TM gives Pb3Cd2S5 (R-3m) (remark: doubtful: it includes the strain energy of another functional's geometry) a heat of formation of -0.6 eV per atom.
LDA gives Sc2HfAs3 (I4/mmm) a D(E) averaged from about 0.2 eV below to about 0.2 eV above EF of 0.293 states/eV per atom.
AM05 predicts that Y3AlO6 (R3) (pressure: 6 GPa) (remark: doubtful) has a hole effective mass mh* harmonically averaged over directions of 2.078 m_0.
r²SCAN predicts that Zr3TaGe2 (P-3m1) has a mean atomic volume of 19 Å³/atom.